Calculated properties

O₁₂Sc₆W (space group R3̄, rhombohedral) / HSE / calculated minimum direct band gap 4.93 eV / crystallographic density D_x 5.00 g/cc / E_hull (compound itself excluded from the hull) 5 meV atom⁻¹
Mg₅NbRh₆(112̄0) surface (space group P3̄m1, trigonal) / r²SCAN / surface energy 1.80 J m⁻²